Q: What does HISS give for a Ga dangling bond (backed by three As) near the interface of Al2O3 on In0.5Ga0.5As(110) (1.2 Å into the In0.5Ga0.5As from interface 1, the upper (110) face of In0.5Ga0.5As against Al2O3, total charge +1, reaction: Ga-H → bare Ga + H in a nearby bond) (remark: one path at one site in one model; the bonds that change differ from those named; not checked against measurements)?
A: The ETS relative to neutral passivated site + hole at In₀.₅Ga₀.₅As VBM is 1.08 eV and the final-state total energy relative to the neutral passivated site plus a hole at the In₀.₅Ga₀.₅As valence-band edge is 0.82 eV.